Simulation summary

PBEsol gives the (010) surface of PtPdIn in C2/m (8.2 Å film) a density of states within about 0.2 eV of the Fermi energy of 0.472 states/eV per atom. PBEsol gives Co2 Cu5 in I4/mmm a density of states within about 0.2 eV of the Fermi energy of 0.608 states/eV per atom, a degree of spin polarisation around E<sub>F</sub> of -46.28 %, a G<sub>H</sub> of 73.54 GPa, a Hill Young's modulus E<sub>H</sub> of 194.4 GPa, a c<sub>11</sub> of 308.9 GPa and a c<sub>12</sub> of 79.04 GPa.